compound; space group; case; theory; remark; result
a-In-Zn-O (cation ratio In:Zn = 5:1); -; "In atom (neighbours O at 2.08, 2.13, 2.18 and 2.24 Å; H at 1.80 Å; nearest metal Zn at 3.10 Å; 1.8 Å from the defect) at two interstitial H from a split H2 (charge 0; as one H on metal and a hydroxyl; the metals nearest to either H are In at 1.8 Å, Zn at 2.3 Å, In at 2.6 Å, In at 2.8 Å and In at 3.2 Å)"; LAK ΔSCF on r2SCAN geometries; "not checked against measurements; a learned potential made the glass"; In 3d XPS binding energy shift vs. the mean over In atoms in the defect-free film -0.49 eV
Sr_Pb substitutional defect at the 180° DW on (110) in tetragonal PbTiO3; -; a, b lattice-matched to SrTiO3, defect charge 0 e, position (0, 0, 0) in fractions of the non-polar parent unit cell, 1 defect/91 Å² of domain wall; LDA on r2SCAN+rVV10 geometries; not checked against measurements; "defect-to-DW binding energy (positive means attraction) 0.083 eV; unsigned energy difference of the defect between the two domains 0.001 eV"
a-Ga-Zn-O (cation ratio Ga:Zn = 2:1); -; "O atom (bonded to 3 Ga; 1.55 Å from the defect) at an O vacancy with two H 3.4 and 5.8 Å away (charge +2; as one H on metal and a hydroxyl; the missing O was bonded to 2 Ga and 1 Zn; the metals nearest to the vacant site are Ga at 1.7 Å, Ga at 2.0 Å, Zn at 2.2 Å, Ga at 3.3 Å and Zn at 3.4 Å)"; HSE06 on r2SCAN geometries; "such values missed their lab check; a learned potential made the glass; includes a lasting rearrangement of the glass"; ¹⁷O quadrupolar coupling constant C_Q 6.86 MHz
HfZrO4; Pc; Y on Hf's site next to Y on Zr's site, polar orthorhombic phase, Hf and Zr in alternate (001) planes, charge -1, spin 1/2, about C1 symmetry, nucleus: O with 2 Hf at 2.12 to 2.16 Å, 1 O at 2.36 Å and 1 Y at 2.38 Å, with the most spin; r2SCAN on HSE06 geometries; this charge is never the stable one; "¹⁷O NQCC -9.50 MHz; site spin magnetisation (Voronoi-cell integration) 0.577 electrons"